First-principles data

noncrystalline SiO₂ surface with 4.1 OH per 100 Å², etch step (*O)3SiF + HF(g) + MeOH(g) → (*O)2SiF2 + *OH + CH3OH(g) (HF breaking the Si-O back bond, with MeOH as the proton's relay), fourfold-coordinated Si, initially 1.58 Å from F and 1.60/1.61/1.63 Å from its O neighbors, 1.63 Å bond dissociates, 1.45 nm² simulation cell by transition-state theory on HSE06-D3(BJ)//r2SCAN+rVV10 with a ωB97M-V cluster correction (remark: r2SCAN+rVV10 missed its lab check on barriers; one patch of a glass that a learned potential made; one site of one small amorphous model; the reference surface relaxed to a lower form; the surface is metastable, as it has a lower form) → log₁₀[k(25 °C)/s⁻¹] for reaction from the adsorbed complex 0.5, log₁₀[k(250 °C)/s⁻¹] for reaction from the adsorbed complex 5.4, log₁₀[k(600 °C)/s⁻¹] for reaction from the adsorbed complex 7.9